[DFT-r2SCAN] Pd4In (space group C2/m): NN Pd–In separation = 2.72 Å